Formula, Space group, Case, Method, Remark, Surface energy γ [J/m²]
HfTa5Mo4(101) surface, No. 123, thickness t = 12.6 Å, DFT-HSE06, doubtful: it includes the strain energy of another functional's geometry, 2.99
VRu3Ge2(101) surface, No. 123, thickness t = 5.7 Å, DFT-PBEsol, -, 2.32
SrHgPb(11-20) surface, No. 186, thickness t = 10.0 Å, DFT-r2SCAN, -, 0.63
Ni2As(111) surface, No. 225, thickness t = 6.2 Å, SOGGA, -, 0.66